First-principles data

When Au1 Cd5 in P-62m (using the AuAg₅ cell parameters) is calculated with DFT (PBEsol), the resistivity times mean free path, ρλ (along c) is 9.084 10⁻¹⁶ Ω m². When Mn1 Ru1 Zn4 in P4/mmm is calculated with HSE06 hybrid DFT (remark: doubtful: the cell isn't fully relaxed), the formation energy is -0.02 eV per atom. We ran EAM (force field) on TiPt6Pd in P4/mmm (remark: without LO-TO splitting) and found that its highest zone-center phonon is 249 cm⁻¹. We ran r2SCAN meta-GGA on K2CdZnF6 in Fm-3m and found that its volume is 14.9 Å³ per atom. When Ag1 C4 In1 N4 in P-43m (under 1.5 GPa) is calculated with DFT (PBEsol), the volume is 24.4 Å³ per atom. We ran DFT (PBEsol) on Ca1 P1 Pd2 Si1 in I4mm and found that its elastic constant C33 is 206.8 GPa, its elastic constant C44 is 59.63 GPa, its Drude plasma energy (mean over directions) is 4.319 eV, its Drude plasma energy (in the basal plane) is 3.809 eV, its Drude plasma energy (along c) is 5.191 eV and its resistivity times mean free path, ρλ (mean over directions) is 14.52 10⁻¹⁶ Ω m². When Cu2 O6 Rb1 Sc3 in C2/m is calculated with SevenNet-l3i5 (machine-learned potential), the volume is 14.4 Å³ per atom. We ran PET-OMat-S (machine-learned potential) on SnGe in R-3m (+2% biaxial strain in the (0001) plane) and found that its volume is 31.3 Å³ per atom. When Co4 Pd1 Pt1 in P2/m is calculated with HSE06 hybrid DFT, the density of states within about 0.2 eV of the Fermi level is 0.331 states/eV per atom, the spin polarisation near the Fermi level is -19.83 % and the largest spin moment on one atom is 2.330 μB. We ran PBEsol+DMFT on Cu1 F6 Sn1 in P-1 and found that its calculated band gap is 5.88 eV. We ran HSE06 hybrid DFT on Ag1 Cu1 Sc2 Se4 in Cm (under 6 GPa) and found that its calculated band gap is 1.54 eV. We ran r2SCAN meta-GGA on Mo1 O12 Y6 in R-3 (+3% [11-20]/[1-100] shear strain) and found that its energy relative to the unstrained cell is 2.313 meV/atom and its shear stress is 1.836 GPa.